* adsorbed cyclo-C(CH$_{3}$)(NCH$_{3}$)N(CH$_{3}$)Si on the (10-11) surface of ruthenium: rev-vdW-DF2 (remark: a pose with a barely broken bond is lower; some starts fell apart, so it may be short-lived) smallest bond length between N of the adsorbate and Ru of the surface 2.11 Å, smallest bond length between C of the adsorbate and Ru of the surface 2.21 Å, smallest bond length between Si of the adsorbate and Ru of the surface 2.37 Å, maximum C-N bond length within the adsorbate 1.48 Å, C–C bond length in the adsorbate 1.53 Å, C–Si bond length in the adsorbate 2.41 Å
* reactant complex of the gas-phase reaction Hf(CH3)2Cp2 + HOSiH2OSiH2OH → Hf(OSiH2OSiH2OH)(CH3)Cp2 + CH4, singlet; path: proton relay through the neighboring OH; second reactant: a molecular model of a pair of neighbouring silanols; surface modeled: silica: ωB97X-D3(BJ) Hf–O distance (bond formed in the reaction) 3.98 Å, Mayer bond index of the Hf-O bond that the reaction creates 0.03, H–C distance (bond formed in the reaction) 2.51 Å, Mayer bond index of the H-C bond that the reaction creates 0.05, H–O distance (bond formed in the reaction) 4.27 Å, Mayer bond index of the H-O bond that the reaction creates 0.00
* an isolated pair of neutral Zn and Sr atoms, lowest electronic state found, spin-unrestricted: scalar-relativistic r²SCAN total spin squared ⟨S²⟩ at an interatomic distance of 1.2 Å 2.01, total spin squared ⟨S²⟩ at an interatomic distance of 1.3 Å 2.01, total spin squared ⟨S²⟩ at an interatomic distance of 1.4 Å 2.01, total spin squared ⟨S²⟩ at an interatomic distance of 1.5 Å 2.01, total spin squared ⟨S²⟩ at an interatomic distance of 1.6 Å 2.01, total spin squared ⟨S²⟩ at an interatomic distance of 1.8 Å 2.02
* Ge(100)-(2×1)-H with singly H-terminated dimer atoms, reaction Ge-H* + HfCl4 → Ge-HfCl3* + HCl (ligand exchange on a hydrogen-ended surface), 1.28 nm² cell: r²SCAN+rVV10 ΔE$_{ZPE}$ of the intrinsic activation barrier (adsorbed state → TS) -0.07 eV, ΔE$_{ZPE}$ of the TS with respect to the separated reactants -0.06 eV, change in the pre-reaction adsorption energy on including ZPE 0.01 eV, difference in zero-point energy between the separated products and the separated reactants (products minus reactants) -0.03 eV
* trimethylsilylated α-cristobalite SiO$_{2}$(101) with 2.4 OSiMe3 and 2.4 OH per nm², etch step (*O)Si(CH3)3 + HCl(g) → *OH + SiCl(CH3)3(g) (HCl breaking the last Si-O back bond), 1.63 nm² cell: HSE06-D3(BJ)//r²SCAN+rVV10 (remark: not checked against measurements) E$_{ads}$ before reaction (negative = bound) -0.49 eV, reaction energy ΔE = E(separated products) − E(separated reactants) 0.02 eV, reaction energy with products still adsorbed, relative to the separated reactants -0.50 eV, product desorption energy 0.53 eV
* a-In–Ga–Zn–O with cation ratio In:Ga:Zn = 3:1:1, Ga atom (bonded to 4 O at 1.81 to 1.87 Å) (the lower in coupling of 2 such), defect-free, quenched sample 3: r²SCAN (remark: such values missed their lab check; a learned potential made the glass) ⁷¹Ga quadrupole coupling C_Q (eQV_zz/h) -11.8 MHz, EFG asymmetry parameter η 0.72
* the reaction CHC(O)CH2O* → CH2C(CH)O* + O* on Cu(111): harmonic transition-state theory on RPBE//rev-vdW-DF2 base-10 logarithm of the forward reaction rate constant in s⁻¹ at 200 °C 2.2, base-10 logarithm of the forward reaction rate constant in s⁻¹ at 300 °C 4.2, base-10 logarithm of the forward reaction rate constant in s⁻¹ at 400 °C 5.6, log10(k$_{rev}$/s⁻¹) at 300 °C, per site at unit coverages 8.8
* gas-phase ion-pair formation e⁻ + SiMeF2 → SiF2⁻ + CH3⁺ + e⁻: B2GP-PLYP-D3(BJ)//ωB97X-D3(BJ) (remark: not checked against measurements) thermodynamic threshold energy at 0 K 11.30 eV
* tantalum silicide (Ta$_{2}$Si) in I4/mcm: r²SCAN with spin–orbit coupling + Boltzmann transport (remark: the same calculation in r2SCAN missed its lab check) electrical resistivity due to phonon scattering at 673 K, current along a 115 micro-ohm cm, c-axis phonon-limited resistivity at 673 K 71.0 micro-ohm cm, ρ$_{ph}$,avg at 673 K (average over directions) 95.1 micro-ohm cm
* gas-phase reaction SnMe3(vinyl) → SnMe3 + vinyl: PBE0-D3(BJ) r(Sn-C), leaving ligand, reactant geometry 2.136 Å, total Wiberg-Mayer bond order to the dissociating ligand 0.85, relaxed force constant of the bond that breaks 221 N/m, Bader charge of the leaving ligand in the reactant -0.44 e, vertical electronic dissociation energy (unrelaxed fragments) 346 kJ mol⁻¹
* Zn grown pseudomorphically on V(100): r²SCAN+rVV10 epitaxial strain relative to bcc (100) at the same volume per atom (positive = tensile) -2.5 %
* ZrSi2-type HfGe$_{2}$, axes c < a < b: r²SCAN + Boltzmann transport with electron-phonon scattering (remark: this method missed its lab check on Hall coefficients for a constant mean free path; so anisotropic that a polycrystal's value can lie far from the mean) ordinary low-field Hall coefficient R$_{H}$ for B ∥ a at 295 K (negative for electrons) -25.9 ×10⁻¹⁰ m³/C, initial slope dρ_H/dB of the ordinary Hall resistivity for B ∥ b at 295 K (negative if electron-like) -4.93 ×10⁻¹⁰ m³/C, low-field ordinary Hall coefficient R$_{H}$ at 295 K for B ∥ c -29.5 ×10⁻¹⁰ m³/C, orientationally averaged weak-field ordinary Hall coefficient at 295 K -20.1 ×10⁻¹⁰ m³/C, phonon-limited μ$_{H}$ at 295 K (from directional averages) 79 cm²/(V s)